Within DFT (r2SCAN), gallium replacing silicon in γ-yttrium disilicate (1/8 substitution) is found to have a net spin magnetisation per cell of 1 μB and a highest spin moment of any atom of 0.654 μB. Within GLLB-SC, a sheet of SnZnSSe in P3m1 (2 layers) is found to have a calculated Eg^dir of 2.412 eV. Within DFT (r2SCAN), In₂SnTeO₈ in Cmmm, #65 is found to have a formation enthalpy of -1.60 eV/atom. Within DFT (r2SCAN), a neutral vacancy on the arsenic sublattice in In₃AsS₂ in Immm, #71 (simulation box of 30 atoms) is found to have a DOS within ~0.4 eV of EF of 0.238 states/eV per atom.